Calculated properties

According to r²SCAN + SOC, Sr2ScTaS6 (P21/c) (remark: The undoped crystal's own electrons and holes change the coefficient by 10 μV/K or more up to 10¹⁸ per cm³ at 900 K, and the second set's often at heavier doping and lower temperature too. Those values hang on the gap, and on giving electrons and holes the same relaxation time. r2SCAN usually makes a gap too narrow. HSE06 gives these bands a gap of 1.62 eV) has a undoped Seebeck coefficient with scattering by density of states (600 K) of 18 μV/K.

According to DFT-r2SCAN, ZnSiN2 (I-42d) has a hole polaron mass of 2.1 m_e.

At the DFT-r2SCAN level, CrAuSn4 (P4/mcc) shows a quadrupole coupling size (Au) of 70.6 MHz and a highest NQR line (Au) of 35.3 MHz.

According to r²SCAN+rVV10, K2Cr2UTe6 (C2/m) has an electrons per atom (filled shells, K 3p) of 6.0, a band centre from the valence band top (filled shells, K 3p) of -14.50 eV, an electrons per atom (filled shells, Cr 3d) of 4.8, a band centre from the valence band top (filled shells, Cr 3d) of -2.10 eV, an electrons per atom (filled shells, U 6d) of 2.4 and an electrons per atom (filled shells, U 5f) of 3.0.

According to r²SCAN with HSE06 band edges, a Zr-on-Hf substitution in orthorhombic-I HfO2 (in the growth that favours it most) (remark: further charges may be stable) has a formation energy with Fermi level at valence band top (charge 0) of 0.05 eV, a formation energy with Fermi level at valence band top (charge -1) of 6.04 eV and a formation energy with Fermi level at valence band top (charge -2) of 12.30 eV.

According to G0W0 from HSE06, Ruddlesden–Popper Sr3Ti2O7 (on the r2SCAN structure) has a calculated least direct gap of 4.36 eV.

At the r²SCAN with HSE06 band edges level, a Hg-on-Mg antisite in ordered Mg0.75Hg0.25O (Cmmm) (site 4f at 0.25 0.25 0.5, in equilibrium with the phases into which the crystal would decompose) shows a formation energy with Fermi level at valence band top (charge 0) of 0.21 eV.

At the HSE06 + SOC level, Rb5InPb8 (R-3m) shows a undoped Seebeck coefficient (900 K) of -29 μV/K.

According to r²SCAN + SOC, electrons in alpha-FeP4 (P21/c) (remark: The undoped crystal's own electrons and holes change the coefficient by 10 μV/K or more up to 10¹⁸ per cm³ at 900 K, and the second set's often at heavier doping and lower temperature too. Those values hang on the gap, and on giving electrons and holes the same relaxation time. r2SCAN usually makes a gap too narrow) has a Seebeck coefficient at 300 K (doping 1e+21 per cm³) of -88 μV/K.

According to DFT-HSE06, an O-on-P substitution in AlGeP (P3m1) (site 1c at 2/3 1/3 0.41) has a transition level above valence band (0/-1) of 0.45 eV and a transition level below conduction band (0/-1) of 0.84 eV.

At the DFT-r2SCAN level, Sc3IrPd2 (P4/mmm) shows a quadrupole coupling size (Pd) of 5.73 MHz and a highest NQR line (Pd) of 1.72 MHz.

At the r²SCAN+rVV10 level, BaAuScTe3 (Pnma) shows a quadrupole coupling size (Au) of 36.5 MHz and a highest NQR line (Au) of 19.7 MHz.